{"compound": "an N vacancy near the interface of Si3N4 on GaN(1-100)", "system": "2.5 Å into the amorphous Si3N4 from interface 2, at a site bonded to 3 Si", "method": "DFT-HSE06", "remark": "one site in one model; this method missed its lab check", "vertical level above valence band of GaN (charge +1 to 0) [eV]": 3.79, "relaxation energy after the vertical transition (charge +1 to 0) [eV]": 0.70, "vertical level above valence band of GaN (charge 0 to +1) [eV]": 2.35, "relaxation energy after the vertical transition (charge 0 to +1) [eV]": 0.74, "mass-weighted displacement ΔQ between the charge states (+1/0) [amu^½ Å]": 2.0}